DFT results

## α-cristobalite SiO2(101) surface with 4.9 single silanol groups per nm², gain peak (mostly the symmetric C-H stretch of CH3 bonded to N) in the infrared difference spectrum (after less before, reacting groups only, field normal to the surface, 20 cm-1 line width) of the step O-SiMe3* + SiH(NMe2)3 → O-SiH(NMe2)2* + SiMe3(NMe2) (earlier: SiMe3(NMe2) binds at O-H and loses NMe2 as HNMe2), slab model with a cell area of 1.6 nm²
r2SCAN+rVV10 results
remark: not checked against measurements; the product may have lower forms
gain in integrated IR intensity per cell, taken as that of one line of matching height: 44 km/mol